DFT results

When N on O's site with added H near the interface of amorphous Al2O3 on amorphous InGaZnO4 (2.5 Å into the amorphous InGaZnO4 from interface 1) is calculated with HSE06 (remark: one site in one model; the glass itself may hold the carrier; the passivant doesn't stay bonded at the defect; includes a wider rearrangement of the stack; an unsure charge correction; this method missed its lab check), the +6/0 CTL referenced to the VBM of amorphous InGaZnO4 is 2.01 eV.